Calculated properties

Calculations on the CaPtAl4Si2(0 0 1) surface (space group P4/mmm) with DFT (r2SCAN) yield a surface energy of 0.74 J/m².

With DFT (r2SCAN), we obtain for the Pb5Sn2Te8(0001) surface (space group P-3m1) a surface energy of 0.09 J/m².